Calculated properties

anatase TiO2 with 6 Ti replaced by Hf in a supercell of 8 formula units, one special quasirandom structure, stress-free, space group C2/m; r²SCAN+rVV10 (remark: not checked against measurements); Hf effective coordination number 5.9; maximum deviation of hafnium from its ideal crystallographic position 0.06 angstrom; maximum deviation of oxygen from its ideal crystallographic position 0.17 angstrom
tetragonal perovskite TiBaO3, nickel in an interstitial position (Ni_i), atoms exchanged with reservoirs of the pure elements; rev-vdW-DF2 with HSE06 band edges (remark: the perfect host is probably unstable at 0 K; a lower state may be missing; not checked against measurements); formation energy ΔEf with the Fermi level at the center of the bandgap 1.37 eV; favoured charge state with the Fermi energy at the middle of the band gap 2 e
bare Cu(111), reaction [C6H4N3]* + Hf(NMe2)4 → NMe2* + [C6H4N3]Hf(NMe2)3* (Hf(NMe2)4 = tetrakis(dimethylamido)hafnium) at a full inhibitor layer of benzotriazole (bound by benzotriazole → C6H4N3* + ½ H2; 4.7 per nm²), less one molecule per cell,, 1.48 nm² cell; r²SCAN+rVV10 (remark: an unconfirmed saddle); Bader partial charge on the reacting Cu atom in the transition-state structure 0.63 e; Bader partial charge on the reacting Hf atom in the transition-state structure 2.46 e
polar orthorhombic (Pca21) Hf0.5Zr0.5O2 with In on 12.5% of the cation sites and Nb on 12.5% of the cation sites, stress-free, one quasi-random Hf12Zr12In4Nb4O64 cell; r²SCAN+rVV10 (remark: not checked against measurements); mean high-frequency relative permittivity 5.06
Pca2₁ Hf0.5Zr0.5O2 with 6.25% Gd on cation sites, compensated by vacancies on 1.56% of O sites, (111) film with εxx = εyy = 0% in the film plane, one Hf15Zr15Gd2O63 SQS supercell, homogeneous reversal via space group Pbcm, O atoms traversing the cation planes; DFT-LDA (remark: not checked against measurements); energy barrier for polarization reversal 144.9 meV per formula unit; E_reversed − E_initial (dopants fixed in place) 3.3 meV per formula unit; ½ΔP on switching, c-axis component 66.1 μC/cm²
a-SiO2 with a surface OH coverage of 4.1 per nm², MoCl5 adsorbed on a full inhibitor layer of 2,2,6,6-tetramethyl-3,5-heptanedione (enol) (bound by Hthd + OH* → C11H19O2* + H2O; 1.4 per nm²), less one molecule per cell,, lateral cell area: 1.45 nm²; r²SCAN+rVV10 (remark: not checked against measurements; one patch of a glass that a learned potential made; the slab has a lower form); energy change on adsorption of the intact molecule (negative if bound) -1.27 eV
wurtzite Al0.75Sc0.25N doped with 16.7% La on the cation sites, (0001) film, -2% epitaxial strain, one Al28Sc12La8N48 SQS supercell; DFT (PBEsol) (remark: not checked against measurements); √(C33^D/ρ) 7.63 km s⁻¹
amorphous In-Ga-Zn-O (In:Ga:Zn = 4:2:3), In atom (bonded to 6 O; 3.69 Å from the defect) at an O vacancy holding one H (charge -1; as H on metal; the missing O was bonded to 1 In, 1 Ga and 2 Zn; nearest metals Zn at 1.6 Å, In at 2.0 Å, In at 2.2 Å, Zn at 2.3 Å and Ga at 3.0 Å); DFT (r2SCAN) (remark: not checked against measurements; a learned potential made the glass; it may ionize in a larger cell; metals trap two of the electrons, and in HSE06 such forms are almost never as stable as charge +1; without the cell's charged background, about 0.2 eV higher per unit of positive charge; with the core hole its sign may differ); In 1s BE shift (initial state only) vs. mean In BE of the defect-free film -0.18 eV; initial-state contribution to the In 1s binding energy shift, referenced to the same atom with no defect present 0.06 eV
Σ3 [1-10] (110)/(114) asymmetrical tilt grain boundary in bcc molybdenum; DFT (r2SCAN); site-to-nucleus distance of the largest interstitial site 2.13 angstrom
a-HfO2 with a surface OH coverage of 6.7 per nm², SiH4 adsorbed, lateral cell area: 1.19 nm²; optB88-vdW//r²SCAN+rVV10 (remark: not checked against measurements; one patch of a glass that a learned potential made); energy change on adsorption of the intact molecule (negative if bound) -0.43 eV
appearance of Bi⁺ from gas-phase BiCl under electron impact (co-products: Cl + 2 e⁻); CCSD(T)//ωB97X-D3(BJ) (remark: not checked against measurements; an atom's spin-orbit lowering may be too small); thermochemical threshold at 0 K 10.24 eV
NHNH* → 2 NH* on Ru(10-15); rev-vdW-DF2; N···N distance in the TS, breaking bond 1.99 angstrom; rigid-slab imaginary frequency at the first-order saddle point, given as a positive number 444 cm⁻¹; net Bader charge of the adsorbate at the transition state -0.90 e; zero-point energy correction to the forward activation energy -0.11 eV
zinc-blende AlAs (space group F-43m), interstitial B, charge +1, no free-carrier scattering; HSE06 (partly with r²SCAN force constants) + T-matrix and Boltzmann transport (remark: the same calculation in r2SCAN missed its lab check on dopants that give free carriers; the defect's scattering is probably a little low; from a small supercell, whose images affect the defect strongly); defect concentration giving ΔκL/κL,0 = −10% at room temperature 2e+18 cm^-3; defect concentration giving ΔκL/κL,0 = −50% at room temperature 3.3e+19 cm^-3
RhH(PF3)4(a) + H(a) → Rh(PF3)4(a) + H2(a) step at the silicon-terminated (011) plane of the MnP-type phase of RhSi (indexed with b < a < c); rev-vdW-DF2 (remark: this method missed its lab check); reaction barrier referenced to the separately adsorbed reactants 0.53 eV
Si substituting for Sc at the coincidence interface of Al3Sc(111) with Ru(0001), most stable site, one solute atom per 0.87 nm², matched at 3:13 surface cells, rotated by 16.1°, Ru strained by 2.7% and 2.7%; DFT (r2SCAN) (remark: an idealized interface, with no sites tried inside the Ru); distance between the silicon solute and its closest ruthenium neighbor 2.28 angstrom; distance between the silicon solute and its closest aluminum neighbor 2.47 angstrom; net Bader charge of the Si solute -0.59 e; Voronoi volume of the Si solute 15.2 Å³
Σ59 (7-13)[11-2] symmetric tilt grain boundary in fluorite CoSi2; DFT (r2SCAN) (remark: not checked against measurements; may include another fault beside the boundary; a lower structure may exist); work of separation, W_sep 3.15 J/m²
amorphous In-Ga-Zn-O (In:Ga:Zn = 5:1:3), In atom (bonded to 6 O at 2.10 to 2.52 Å), defect-free quenched configuration #1; DFT (r2SCAN) (remark: such values missed their lab check, which had only other elements; a learned potential made the glass); nuclear quadrupole interaction constant C_Q(¹¹⁵In) 259 MHz; EFG asymmetry parameter η 0.58
gas-phase dissociation ZnEt(SMe) → Zn(SMe) + C2H5; PBE0-D3(BJ)//ωB97X-D3(BJ) (remark: not checked against measurements); 0 K bond dissociation energy 2.69 eV
RhScGe (space group Pnma), r2SCAN-relaxed structure, b < a < c; r²SCAN + Boltzmann transport with a constant mean free path (remark: not checked against measurements); relative resistivity change in a transverse magnetic field (orbital effect, averaged over three axes, B times mean free path of 100 T nm) 0.73 %; relative resistivity change in a transverse magnetic field (orbital effect, averaged over three axes, B times mean free path of 1000 T nm) 26 %; longitudinal Lorentz-force magnetoresistance Δρ/ρ0 (three-axis mean, B × mean free path = 100 T nm) 0.35 %; longitudinal Lorentz-force magnetoresistance Δρ/ρ0 (three-axis mean, B × mean free path = 1000 T nm) 10 %
(0001) face of 4H-SiC, each outermost silicon atom capped by one OH, after exchanging 12.2 OH per square nanometer for fluorine, removal of one surface atom as CF4(g), lateral cell area of 0.98 nm²; HSE06//r²SCAN+rVV10 (remark: not checked against measurements; a rebuilt layer, which a real surface needn't reach; an upper bound; on the hexagonally stacked one of this polytype's two terraces; the starting surface has a lower form); minimum removal energy over the sites sampled, any ligands coming from the surface 14.41 eV
amorphous GaZnO_x (Ga/Zn = 2/1), Zn atom (bonded to 4 O at 1.92 to 2.23 Å), defect-free quenched configuration #1; HSE06 on r²SCAN geometries (remark: such values missed their lab check; a learned potential made the glass); ⁶⁷Zn quadrupole coupling C_Q (eQV_zz/h) 28.7 MHz
ZnO, vacancy–hydrogen complex (v_O–H_i), charge +1, C3v symmetry, local vibrational mode: the highest of 2, 2-fold degenerate; PBEsol at r²SCAN's lattice (remark: the H fills the vacancy); harmonic wavenumber for a supercell of 72 lattice sites with single-k-point sampling 864 cm⁻¹
alpha-AlF3 (space group R-3c), beryllium incorporated on the aluminum sublattice (Be_Al), dopant-favourable growth limit, (Δμ_Be, Δμ_Al) = (-8.34, -12.23) eV with respect to the elements; r²SCAN with HSE06 band edges + a polaron self-interaction correction (remark: not checked against measurements); formation energy at the VBM for charge state 0 1.57 eV
aqueous half-reaction [Cu(NH3)(H2O)4]²⁺ + e⁻ ⇌ [Cu(NH3)(H2O)2]⁺ + 2 H2O; r²SCAN-D4/SMD//B3LYP-D4 with no outer waters and a literature proton hydration energy (remark: the same calculation in ωB97M-V/SMD missed its lab check; the method's mean absolute error on like measurements is 0.26 V); standard electrode potential vs SHE 0.45 V